Calculated properties

optB88-vdW//rev-vdW-DF2 gives the reaction MoH* + H* → Mo* + H2* on Mo(111) (remark: the same calculation in rev-vdW-DF2 missed its lab check; a lower minimum lies just before the saddle; only an estimate, as no saddle converged) an activation barrier from reactants adsorbed at infinite separation of 0.97 eV.

transition-state theory on CCSD(T)//PBE0-D3(BJ) predicts that the gas-phase reaction TiCl4 + H2 → TiHCl3 + HCl (remark: not checked against measurements) has a log10 k_eff (s⁻¹) per molecule at 100 Pa co-reactant pressure and 200 °C of -14.2, a log10 k_eff (s⁻¹) per molecule at 100 Pa co-reactant pressure and 300 °C of -10.8 and a log10 k_eff (s⁻¹) per molecule at 100 Pa co-reactant pressure and 400 °C of -8.5.

PBEsol gives palladium hopping between interstitial positions in AlN (path: the lowest for long-range travel within one plane, charge 0) (remark: not checked against measurements) a lowest principal component of the activation elastic dipole tensor, transition state minus the orientation average of the ground state (positive if the crystal expands) of 0.3 eV, a middle principal value of the elastic dipole difference between the transition state and the orientational average of the ground state, positive for expansion of 3.4 eV and a largest principal value of the saddle-point elastic dipole tensor relative to the orientationally averaged ground-state dipole tensor (positive for lattice expansion) of 7.6 eV.

rev-vdW-DF2 on r2SCAN+rVV10 geometries predicts that the reaction Al-O + H2O → Al-OH + H-O of one molecule with one Al-O bond in amorphous-phase MgAl2O4 (at one 1.78 Å bond picked as typical, with the attacked Al bonded to 4 O, and the leaving O to 3 Al at angles of 112° and 117° to the bond) (remark: barely checked against measurements; a learned potential made the glass; other bonds change too; probably about 0.2 eV too low, to judge by coupled cluster on molecules; the search is unsure in glasses with a metal; includes the molecule's move from another atom, where it may react more easily; the attacked bond doesn't fully break; a higher saddle may lie on the way) has a reaction barrier measured from the molecule's most stable state beside the bond of 1.21 eV.

r2SCAN + Boltzmann transport with a constant mean free path gives Ir2Si (Pnma) (r2SCAN structure, axes b < a < c) (remark: this method missed its lab check; a component's sign depends on the scattering that is assumed; the bands' parts of the mean Hall coefficient nearly cancel, so unequal scattering could change even its sign) an ordinary low-field Hall coefficient RH for B ∥ a at 295 K (negative for electrons) of 1.99 ×10⁻¹⁰ m³/C, an ordinary low-field Hall coefficient RH for B ∥ b at 295 K (negative for electrons) of -0.069 ×10⁻¹⁰ m³/C, a RH (ordinary, B → 0, B ∥ c, T = 295 K, negative if electron-like) of -1.09 ×10⁻¹⁰ m³/C and an orientationally averaged weak-field ordinary Hall coefficient at 295 K of 0.278 ×10⁻¹⁰ m³/C.

LC-ωPBE-D3(BJ)/SMD//B3LYP-D4 predicts that Ge-H bond cleavage in Ge(SiH3)2F-H (SiGe cluster model) by aqueous HF2⁻ (3 further explicit waters, etchant at 1 mol/L, an alternative to the lowest path found, associative path) (remark: this method missed its lab check; rough, as a constrained structure stands in for a saddle; ωB97M-V's barriers for Ge and SiGe are far above those from measured etch rates) has an overall free-energy barrier ΔG‡ (25 °C, largest climb from the reactants or any earlier minimum) of 125.9 kJ/mol.

HSE06-D3(BJ)//r2SCAN+rVV10 predicts that the reaction C2H5* → H* + C2H4(g) (β-hydride elimination; the group's β H atom goes to a surface As atom that is bonded to its site) at two bonded surface atoms (Ga-C2H5 and bare As) on otherwise clean GaAs(110) (1.35 nm² cell) (remark: not checked against measurements) has an energy change of reaction, final state = separated products of 1.60 eV, a pre-desorption reaction energy (to adsorbed products) of 1.04 eV and a desorption energy of the gaseous product of 0.56 eV.

RPBE//rev-vdW-DF2 predicts that surface decomposition of CHCHCHCHCH* to CHCHCHCCH* + H* on the Si termination of NbSi2(10-12) has an ETS − EIS, with the adsorbed reactant as initial state of 0.76 eV.

B3LYP-D4/C-PCM gives the first intermediate in the aqueous cleavage of the Si-O bond of SiF3-OSi(OSiH3)3 (a cluster model of SiO2) by water (3 further explicit waters, in pure water, associative path; at this point: adduct) a r(Si–O_leaving) of 1.641 Å.

HSE06 on r2SCAN+rVV10 geometries predicts that Er-doped wurtzite AlN with Er on 41.7% of cation sites (stress-free, one quasi-random Al28Er20N48 cell, uniform polarization reversal through the layered hexagonal structure) (remark: not checked against measurements) has an energy barrier for polarization reversal of 154.1 meV per formula unit.

r2SCAN predicts that a Ga atom (bonded to 4 O; 2.77 Å from the defect) at an O vacancy (charge +2; the missing O was bonded to 2 In and 1 Ga; nearest metals In at 2.4 Å, Ga at 2.6 Å, Ga at 2.8 Å, In at 3.0 Å and Ga at 3.2 Å) in In-Ga-Zn oxide (amorphous, 1:2:1 metal atomic ratio) (remark: such values missed their lab check; a learned potential made the glass) has a ⁷¹Ga quadrupole coupling constant (C_Q) of 19.6 MHz and an EFG asymmetry parameter η of 0.40.

HSE06 on r2SCAN geometries gives an O atom (bonded to 1 Ga and 2 Zn; 3.72 Å from the defect) at an O vacancy holding two H (charge +2; as one H on metal and a hydroxyl; the missing O was bonded to 2 In and 1 Ga; nearest metals Ga at 1.8 Å, In at 2.4 Å, Zn at 2.9 Å, In at 3.0 Å and In at 3.7 Å) in amorphous InGaZnO4 quenched at 270 K/ps (remark: such values missed their lab check; a learned potential made the glass) a ¹⁷O quadrupole coupling C_Q (eQV_zz/h) of 4.06 MHz.

LDA on r2SCAN geometries predicts that slip by 1/3[-12-10] on the (10-10) plane in ZnO (P63mc) (between atomic planes 0.93 Å apart, between its closer planes) (remark: not checked against measurements) has a γ_usf with in-plane atomic positions held fixed and relaxation along the plane normal of 1735 mJ/m².

scalar-relativistic r2SCAN predicts that an isolated pair of neutral Y and Sn atoms (lowest electronic state found) has an E_HOMO at R = 1.3 Å of -3.60 eV, an E_HOMO at R = 1.4 Å of -3.18 eV, an E_HOMO at R = 1.5 Å of -3.78 eV, an E_HOMO at R = 1.6 Å of -3.76 eV, an E_HOMO at R = 1.8 Å of -3.79 eV and an E_HOMO at R = 2 Å of -3.90 eV.

rev-vdW-DF2 predicts that SiFN(CH3)2 adsorbed on Ni/Si-terminated NiSi(111) (remark: this method missed its lab check; the surface itself rearranges) has a formation energy with respect to gaseous CH4, NH3, SiH4, HF and H2 of -1.22 eV.

unimolecular rate theory on r2SCAN-D4//PBE0-D3(BJ) predicts that gaseous Al(N(CH3)2)2(CH3O) (10 Pa in 100 Pa of N2) (remark: the same calculation in ωB97M-V missed its lab check on main-group rates) has a base-10 logarithm of the total one-step unimolecular dissociation rate in s⁻¹ at 100 °C of -9.6, a base-10 logarithm of the total one-step unimolecular dissociation rate in s⁻¹ at 200 °C of -4.9, a base-10 logarithm of the total one-step unimolecular dissociation rate in s⁻¹ at 300 °C of -1.7, a base-10 logarithm of the total one-step unimolecular dissociation rate in s⁻¹ at 400 °C of 0.5 and a temperature where the summed rate of all one-step unimolecular decomposition channels equals 0.01 s⁻¹ of 290 °C.

HSE06 on r2SCAN geometries predicts that an O atom (bonded to 4 In; 2.84 Å from the defect) at interstitial H (charge -1; as H on metal; nearest metals In at 1.9 Å, In at 2.1 Å, In at 2.9 Å, In at 3.0 Å and Zn at 3.4 Å) in amorphous In-Ga-Zn oxide (In:Ga:Zn = 4:1:1) (remark: such values missed their lab check; a learned potential made the glass; usually not the lowest form at this charge) has a ¹⁷O quadrupole coupling C_Q (eQV_zz/h) of -1.08 MHz.

ωB97M-V/C-PCM//B3LYP-D4 gives the aqueous cleavage of the Si-P bond of SiH2(OH)-PH2 (a cluster model of phosphorus-doped silicon) by OH⁻ (3 further explicit waters, etchant at 1 mol/L, associative path) (remark: this method missed its lab check) a G(reactant complex) − G(separated reactants) at 25 °C of -17.6 kJ/mol, a ΔG of TS1 for Si-O bond formation at 25 °C with respect to the separate reactants of 36.8 kJ/mol, a Gibbs free energy at 25 °C of adduct intermediate Int1 referenced to the infinitely separated reactants of -7.0 kJ/mol, a Gibbs free energy of TS2 (Si–P bond cleavage) relative to the separated reactants at 25 °C of -6.9 kJ/mol, a relative free energy of the bond-cleaved second intermediate bearing a new group on its center (25 °C, sum of isolated reactants set to zero) of -38.0 kJ/mol and a ΔG‡ for H transfer via TS3 measured from the separated reactants at 25 °C of -27.2 kJ/mol.

harmonic transition-state theory on rev-vdW-DF2 predicts that the reaction SiClF* → SiCl* + F* on Si-terminated C54-TiSi2(111) precovered with 17.6 Si per nm² (1.36 nm² cell) (remark: this method missed its lab check on clean surfaces' barriers; the surface itself rearranges; the layer rearranges into a lower form than its reference; an adsorbed state may be short-lived; the layer has a lower arrangement that the search missed; the search may have missed a lower arrangement of the layer) has a log10 of the backward rate constant in site⁻¹ s⁻¹ at 300 °C and unit coverages of 5.6.

RPBE//r2SCAN+rVV10 predicts that the reaction In(C2H5)* + F* + C2H6(g) → In(C2H5)2* + HF(g) at a top In atom (originally bonded to 3 O and 3 F) on fluorinated In2O3(111) surface of the bixbyite phase at a F coverage of 3.4 nm⁻² (1.78 nm² cell) (remark: not checked against measurements; a state may be metastable) has a reaction energy ΔE for taking up the ligand of 2.19 eV.

scalar-relativistic r2SCAN predicts that a two-atom system of uncharged Ar and Ta in free space (lowest electronic state found) has an E_HOMO at R = 1.3 Å of -3.50 eV, an E_HOMO at R = 1.4 Å of -3.46 eV, an E_HOMO at R = 1.5 Å of -3.50 eV, an E_HOMO at R = 1.6 Å of -3.49 eV, an E_HOMO at R = 1.8 Å of -3.70 eV and an E_HOMO at R = 2 Å of -3.92 eV.

optB88-vdW//rev-vdW-DF2 predicts that RuO(EtCp) adsorbed on Ru(10-11) (remark: the same calculation in rev-vdW-DF2 missed its lab check) has a formation energy (reference phases: Ru(s), CH4(g), H2O(g), H2(g)) of 4.89 eV.

HSE06-D3//r2SCAN+rVV10 predicts that benzaldehyde adsorbed on amorphous SiO2 with 2.1 OSiMe3 and 2.1 OH per nm² (coverage 0.69 per nm², reacted: C8H9O (with CH3 from the surface, on Si)) (remark: not checked against measurements; one small patch, and a learned potential made the glass; the surface is metastable, as it has a lower form; other products may be lower) has a ΔE_ads, reactive, from the gas phase (exothermic < 0) of -1.92 eV.

PBEsol ΔSCF on r2SCAN+rVV10 geometries predicts that a C atom (in C8H10O2Ru; bonded to 3 H and C; one of 2 alike) of the adsorbed product of the step Ru(dmbd)(CO)3 → Ru(dmbd)(CO)2* + CO* (dmbd = 2,3-dimethylbutadiene) on bare Co(0001) (coverage 1.19 per nm²) (remark: its lab check passed, but had no case like this; the product may have lower forms) has a C 1s binding energy (referenced to the Fermi level, calibrated to one measured line) of 284.40 eV.